First-principles data

When a C atom (bonded to 2 H and 2 C) of intact adsorbed 3-hexyne on bare Ru(0001) (coverage 0.99 per nm²) is calculated with r²SCAN+rVV10, the shortest bond length C-H is 1.09 Å, the longest bond length C-H is 1.10 Å, the shortest bond length C-C is 1.52 Å, the longest bond length C-C is 1.53 Å and the height above the adsorbate-free surface's top heavy atom is 3.0 Å.
We ran RPBE + defect scattering theory on Pt_i in PtAl2 [Fm-3m] (remark: not checked against measurements; spin-orbit coupling would change it) and found that its residual resistivity in the dilute limit is 4.21 μΩ cm per at.%.
When an O atom (bonded to 3 Ga; 3.93 Å from the defect) at an O vacancy (charge +2; the missing O was bonded to 1 Ga and 2 Zn; nearest metals Zn at 2.2 Å, Ga at 2.3 Å, Zn at 2.5 Å, Zn at 3.1 Å and Ga at 3.7 Å) in low-density a-InGaZnO4 model with ρ = 5.53 g·cm⁻³ is calculated with DFT (r2SCAN) (remark: not checked against measurements; a learned potential made the glass; without the cell's charged background, about 0.2 eV higher per unit of positive charge; with the core hole its sign may differ), the initial-state O 1s binding-energy shift (relative to its element's mean in the defect-free film) is -0.04 eV and the initial-state O 1s binding-energy shift (relative to the same atom without the defect) is 0.11 eV.
We ran PBE0-D3(BJ) on the gas-phase reaction Sn(NMe2)4 + NH3 → Sn(NH2)(NMe2)3 + HNMe2 (remark: not checked against measurements; the barrier from the reactants' complex may be much higher) and found that its activation enthalpy at 298 K (one step, from separated reactants) is 25.1 kJ/mol and its activation entropy at 298 K and 1 bar (one step, from separated reactants) is -151 J/(mol K).
We ran r²SCAN+rVV10 on the reaction [C5H12O2Si]H* + RuO4 → [C5H12O2Si]ORuO2(OH)* at a full inhibitor layer of trimethoxy(propyl)silane (bound by Si(nPr)(OMe)3 + H* → SiC5H13O2* + CH4O; 2.8 per nm²) on a-SiO2 with a surface OH coverage of 4.1 per nm² (in-plane cell area 1.45 nm²) (remark: an unconfirmed saddle; one patch of a glass that a learned potential made; the slab has a lower form) and found that its Bader charge of the reacting C atom at the transition state is -0.07 e and its Bader charge of the reacting H atom at the transition state is 0.40 e.
We ran LAK on r²SCAN geometries on an O atom (neighbours Ga at 1.84 Å (which has 3 O), Ga at 1.91 Å (5 O), Ga at 1.92 Å (4 O); 2.51 Å from the defect) at an O vacancy (charge +1; the missing O was bonded to 3 Ga; nearest metals Ga at 1.7 Å, Ga at 1.9 Å, Ga at 2.1 Å, Ga at 3.0 Å and Ga at 3.5 Å) in amorphous Ga2O3 (remark: a learned potential made the glass; this form is never the stable one in HSE06) and found that its net s spin on the atom (in its PAW sphere) is 0.007 electrons and its net p spin on the atom (in its PAW sphere) is 0.049 electrons.
When the gas-phase oxidative addition Ru(CH3)Cp(CO) + SiH2Cl2 → Ru(SiH2Cl)(CH3)CpCl(CO) is calculated with PW6B95-D3(BJ)//ωB97X-D3(BJ) (remark: the same calculation in ωB97M-V missed its lab check on activation energies; part of the path wasn't followed, so the barrier may be higher), the activation enthalpy at 298 K (from separated reactants, singlet path) is -48.8 kJ/mol.
When the reaction AlCl3 → AlCl2* + Cl* on bare W(110) (1.13 nm² cell, gas at 10 Pa) is calculated with transition-state theory on rev-vdW-DF2//r²SCAN+rVV10 (remark: this method missed its lab check on sticking probabilities; an upper limit; no saddle was found), the log10 of the reaction probability per collision (250 °C) is 0.0.
When the isolated neutral Ar–Sc diatomic system (pair energy minus the sum of the isolated-atom energies, lowest state found) is calculated with scalar-relativistic MP2 (remark: not checked against measurements), the interaction energy (0.5 Å apart) is 850.0 eV, the interaction energy (0.6 Å apart) is 516.6 eV, the interaction energy (0.7 Å apart) is 329.6 eV, the interaction energy (0.8 Å apart) is 206.7 eV, the interaction energy (0.9 Å apart) is 130.6 eV and the interaction energy (1 Å apart) is 87.13 eV.
When the gas-phase reaction WO2(OMe)2 → WO2(OMe) + OMe is calculated with CCSD(T)//PBE0-D3(BJ) (remark: not checked against measurements), the bond dissociation enthalpy at 298 K is 446.2 kJ/mol.
We ran r²SCAN+rVV10//rev-vdW-DF2 on MoI4/t-MoSi2(112) (Si-terminated) (remark: the same calculation in rev-vdW-DF2 missed its lab check on binding energies; some starts fell apart, so it may be short-lived) and found that its harmonic free energy of adsorption at 10 Pa (200 °C) is -2.02 eV, its harmonic free energy of adsorption at 10 Pa (300 °C) is -1.73 eV and its harmonic free energy of adsorption at 10 Pa (400 °C) is -1.44 eV.
When the gas-phase reaction SiCl3Br → SiCl2Br + Cl is calculated with r²SCAN-D4//PBE0-D3(BJ), the bond dissociation enthalpy at 298 K is 435.5 kJ/mol.
When the isolated neutral Mg–Ge diatomic system (collision: head-on, energy: CM frame, electronic state: lowest found) is calculated with scalar-relativistic CCSD(T) (remark: not checked against measurements), the distance of closest approach (at 1 eV) is 1.972 Å, the distance of closest approach (at 3 eV) is 1.801 Å, the distance of closest approach (at 10 eV) is 1.515 Å, the distance of closest approach (at 30 eV) is 1.193 Å, the distance of closest approach (at 100 eV) is 0.897 Å and the distance of closest approach (at 300 eV) is 0.680 Å.
We ran PBEsol (partly with r²SCAN force constants) + T-matrix and Boltzmann transport on O_N in GaN (BTE-RTA, T = 300 K, q = +1, n_def = 1e20 cm⁻³, carrier-phonon scattering not included) (remark: the same calculation in r2SCAN missed its lab check on dopants that give free carriers; the defect's scattering is probably a little low) and found that its phonon frequency (below which 50% of the heat is carried) is 2.7 THz and its phonon mean free path (below which 50% of the heat is carried) is 550 nm.
When the C_O–v_O pair in bixbyite In2O3 [Ia-3] (charge state 0) is calculated with DFT (r2SCAN) (remark: such values missed their lab check, which had only other elements), the initial-state In 3d binding-energy shift from the perfect crystal (one atom 1.8 Å from the defect's centre, the lower in value of 2 sorts there) is -0.19 eV, the initial-state In 3d binding-energy shift from the perfect crystal (one atom 1.8 Å from the defect's centre, the higher in value of 2 sorts there) is 0.01 eV, the initial-state In 3d binding-energy shift from the perfect crystal (one atom 3.0 Å from the defect's centre) is -0.28 eV, the initial-state In 3d binding-energy shift from the perfect crystal (one atom 3.1 Å from the defect's centre) is -0.33 eV, the initial-state In 3d binding-energy shift from the perfect crystal (one atom 3.3 Å from the defect's centre, the lower in value of 2 sorts there) is 0.53 eV and the initial-state In 3d binding-energy shift from the perfect crystal (one atom 3.3 Å from the defect's centre, the higher in value of 2 sorts there) is 0.65 eV.
We ran rev-vdW-DF2 on the reaction Al(acac)(CH3)2* → Al(CH3)2* + acac* on Rh(211) (acac: acetylacetonate) (remark: this method puts whole depositions too far uphill) and found that its reaction energy (each species adsorbed separately) is -0.15 eV.